Q: What does DD-r2SCAN give for the Si-vacancy pair (Si_As–v_As) in GaAs (gallium arsenide) (ground-state structure at each charge state q)?
A: The algebraically smallest eigenvalue of P_ij, the elastic dipole tensor, in the 0 charge state (positive if the crystal expands) is -11.2 eV, the middle principal value of the elastic dipole tensor P_ij at q = 0 (positive = expands the crystal) is -1.9 eV and the largest eigenvalue of the defect force-dipole tensor at charge 0 (positive when the defect expands the lattice) is -0.1 eV.

Q: What does DFT-r2SCAN give for interstitial Au in rutile GeO2 [P42/mnm] (in the lowest form on its migration path) (remark: not checked against measurements)?
A: The lowest principal value of the defect elastic dipole, q = +1, Fermi energy at the valence-band maximum (expansion positive) is 32.5 eV, the elastic dipole tensor, middle principal component, q = +1, E_F at VBM, positive if the defect expands the lattice is 41.2 eV and the most positive principal value of the elastic dipole tensor for charge state +1, Fermi level pinned at the VBM (positive for an expansive defect) is 42.6 eV.

Task: estimate the DFT-HSE06 result for the Hf-vacancy pair (Hf_Al–v_O) in corundum (alumina) (ground-state structure at each charge state q) (remark: not checked against measurements).
Answer: lowest principal value of the defect elastic dipole, q = +1, Fermi energy at the valence-band maximum (expansion positive) 7.9 eV, elastic dipole tensor, middle principal component, q = +1, E_F at VBM, positive if the defect expands the lattice 9.6 eV and most positive principal value of the elastic dipole tensor for charge state +1, Fermi level pinned at the VBM (positive for an expansive defect) 13.7 eV

Q: What does DFT-HSE06 give for interstitial Fe (Fe_i) in cubic yttrium oxide (minimum-energy geometry along the jump path) (remark: the supercell may bias an open shell's anisotropy; not checked against measurements)?
A: The lowest principal value of the defect elastic dipole, q = +3, Fermi energy at the valence-band maximum (expansion positive) is 13.5 eV, the elastic dipole tensor, middle principal component, q = +3, E_F at VBM, positive if the defect expands the lattice is 14.8 eV and the most positive principal value of the elastic dipole tensor for charge state +3, Fermi level pinned at the VBM (positive for an expansive defect) is 17.6 eV.

Task: estimate the DFT-r2SCAN result for P on Si's site next to P on Si's site in HfSiO4 [I41/amd] (in its lowest form at each charge) (remark: the pair may not be bound; not checked against measurements).
Answer: lowest principal value of the defect elastic dipole, q = +2, Fermi energy at the valence-band maximum (expansion positive) -10.3 eV, elastic dipole tensor, middle principal component, q = +2, E_F at VBM, positive if the defect expands the lattice -2.7 eV and most positive principal value of the elastic dipole tensor for charge state +2, Fermi level pinned at the VBM (positive for an expansive defect) -2.5 eV

Task: estimate the DFT-HSE06 result for Be on Ga's site next to Cl on O's site in β-Ga2O3 [C2/m] (in its lowest form at each charge) (remark: not checked against measurements).
Answer: algebraically smallest eigenvalue of P_ij, the elastic dipole tensor, in the 0 charge state (positive if the crystal expands) -1.8 eV, middle principal value of the elastic dipole tensor P_ij at q = 0 (positive = expands the crystal) -1.8 eV and largest eigenvalue of the defect force-dipole tensor at charge 0 (positive when the defect expands the lattice) 8.2 eV

Task: estimate the DD-r2SCAN result for the vacancy-H pair (v_Te–H_i) in CdTe (cadmium telluride) (ground-state structure at each charge state q) (remark: the pair may not be bound; not checked against measurements).
Answer: lowest principal value of the defect elastic dipole, q = +3, Fermi energy at the valence-band maximum (expansion positive) 14.9 eV, elastic dipole tensor, middle principal component, q = +3, E_F at VBM, positive if the defect expands the lattice 16.2 eV and most positive principal value of the elastic dipole tensor for charge state +3, Fermi level pinned at the VBM (positive for an expansive defect) 16.5 eV

Q: What does DD-r2SCAN give for La on Zr's site next to Sr on Hf's site in HfZrO4 [Pc] (an ordered alloy, in its lowest form at each charge) (remark: not checked against measurements)?
A: The lowest principal value of the defect elastic dipole, q = -1, Fermi energy at the valence-band maximum (expansion positive) is 28.8 eV, the elastic dipole tensor, middle principal component, q = -1, E_F at VBM, positive if the defect expands the lattice is 42.1 eV and the most positive principal value of the elastic dipole tensor for charge state -1, Fermi level pinned at the VBM (positive for an expansive defect) is 51.1 eV.

Task: estimate the DFT-r2SCAN result for the Ag-Ga pair (Ag_Zn–Ga_Zn) in ZnO (zinc oxide) (ground-state structure at each charge state q) (remark: not checked against measurements).
Answer: lowest principal value of the defect elastic dipole, q = +1, Fermi energy at the valence-band maximum (expansion positive) 4.4 eV, elastic dipole tensor, middle principal component, q = +1, E_F at VBM, positive if the defect expands the lattice 7.0 eV and most positive principal value of the elastic dipole tensor for charge state +1, Fermi level pinned at the VBM (positive for an expansive defect) 10.3 eV

Q: What does DFT-HSE06 give for Re incorporated on the Si sublattice (Re_Si) in 4H-silicon carbide (ground-state structure at each charge state q) (remark: not checked against measurements)?
A: The lowest principal value of the defect elastic dipole, q = -1, Fermi energy at the valence-band maximum (expansion positive) is 9.6 eV, the elastic dipole tensor, middle principal component, q = -1, E_F at VBM, positive if the defect expands the lattice is 9.6 eV and the most positive principal value of the elastic dipole tensor for charge state -1, Fermi level pinned at the VBM (positive for an expansive defect) is 12.7 eV.

Q: What does DFT-HSE06 give for La on B's site next to a vacancy of B in cubic BAs [F-43m] (in the lowest form on its migration path) (remark: not checked against measurements)?
A: The lowest principal value of the defect elastic dipole, q = -3, Fermi energy at the valence-band maximum (expansion positive) is 9.2 eV, the elastic dipole tensor, middle principal component, q = -3, E_F at VBM, positive if the defect expands the lattice is 34.0 eV and the most positive principal value of the elastic dipole tensor for charge state -3, Fermi level pinned at the VBM (positive for an expansive defect) is 34.2 eV.

Q: What does DFT-HSE06 give for the Mg-Ta pair (Mg_Hf–Ta_Hf) in HfO2 (hafnium oxide) [Pca21] (ground-state structure at each charge state q) (remark: not checked against measurements)?
A: The lowest principal value of the defect elastic dipole, q = -1, Fermi energy at the valence-band maximum (expansion positive) is -4.2 eV, the elastic dipole tensor, middle principal component, q = -1, E_F at VBM, positive if the defect expands the lattice is -2.3 eV and the most positive principal value of the elastic dipole tensor for charge state -1, Fermi level pinned at the VBM (positive for an expansive defect) is -0.5 eV.

Q: What does DFT-HSE06 give for the Bi-Te pair (Bi_Si–Te_Si) in Si (silicon) (ground-state structure at each charge state q) (remark: the pair may not be bound)?
A: The lowest principal value of the defect elastic dipole, q = +3, Fermi energy at the valence-band maximum (expansion positive) is 16.5 eV, the elastic dipole tensor, middle principal component, q = +3, E_F at VBM, positive if the defect expands the lattice is 18.3 eV and the most positive principal value of the elastic dipole tensor for charge state +3, Fermi level pinned at the VBM (positive for an expansive defect) is 18.3 eV.

Task: estimate the DFT-r2SCAN result for the Ga-Sb pair (Ga_Ge–Sb_Ge) in Ge (germanium) (ground-state structure at each charge state q).
Answer: algebraically smallest eigenvalue of P_ij, the elastic dipole tensor, in the 0 charge state (positive if the crystal expands) 5.1 eV, middle principal value of the elastic dipole tensor P_ij at q = 0 (positive = expands the crystal) 5.4 eV and largest eigenvalue of the defect force-dipole tensor at charge 0 (positive when the defect expands the lattice) 5.4 eV

Q: What does DD-r2SCAN give for Li on Zn's site next to a vacancy of Se in zinc-blende ZnSe [F-43m] (in its lowest form at each charge) (remark: not checked against measurements)?
A: The lowest principal value of the defect elastic dipole, q = +1, Fermi energy at the valence-band maximum (expansion positive) is 5.7 eV, the elastic dipole tensor, middle principal component, q = +1, E_F at VBM, positive if the defect expands the lattice is 8.1 eV and the most positive principal value of the elastic dipole tensor for charge state +1, Fermi level pinned at the VBM (positive for an expansive defect) is 8.1 eV.

Q: What does DFT-r2SCAN give for the N-Zn pair (N_O–Zn_In) in bixbyite indium oxide (ground-state structure at each charge state q) (remark: the supercell may bias an open shell's anisotropy; not checked against measurements)?
A: The lowest principal value of the defect elastic dipole, q = +2, Fermi energy at the valence-band maximum (expansion positive) is 0.9 eV, the elastic dipole tensor, middle principal component, q = +2, E_F at VBM, positive if the defect expands the lattice is 5.5 eV and the most positive principal value of the elastic dipole tensor for charge state +2, Fermi level pinned at the VBM (positive for an expansive defect) is 8.8 eV.